Computed values

Within transition-state theory on rev-vdW-DF2//r²SCAN+rVV10 (no better than guessing on published processes), the initial uptake of trichloro(cyclopentadienyl)hafnium with no inhibitor on H-passivated Si(100)-2×1 surface (one H per dimer atom) relative to amorphous SiO₂ with 4.1 OH groups per nm² (p_precursor = 10 Pa) (remark: this method missed its lab check on sticking probabilities; first steps on ideal surfaces, not a film's selectivity; one patch of a glass that a learned potential made; the limits are for a further step that takes 1 s or no time; the slab has a lower form; this approach missed its lab check on selectivity; uptake on H-terminated Si may be too low; uptake on SiO2 may be too low) is found to have a lower bound of the common logarithm of the H-terminated Si to SiO₂ uptake-rate ratio at T = 150 °C of -22.0, a lower bound of the common logarithm of the H-terminated Si to SiO₂ uptake-rate ratio at T = 250 °C of -17.6, a lower bound of the common logarithm of the H-terminated Si to SiO₂ uptake-rate ratio at T = 350 °C of -14.7, a high end of the range of log10(rate of uptake on Si with H termination / rate on SiO₂) at 150 °C of -12.5, a high end of the range of log10(rate of uptake on Si with H termination / rate on SiO₂) at 250 °C of -9.9 and a high end of the range of log10(rate of uptake on Si with H termination / rate on SiO₂) at 350 °C of -8.2.